Computed values

According to r2SCAN+rVV10, U2H2BrCl3 (P3m1) has an E above hull of 15 meV/atom, a cohesion energy of 4.38 eV per atom, a mass density of 6.26 g/cm^3 and an E_form (SOC) of -1.587 eV per atom.
At the r2SCAN+rVV10 level, LiTl2PaS4 (P2/m) shows a theoretical spin-orbit-corrected direct band-gap energy of 1.37 eV.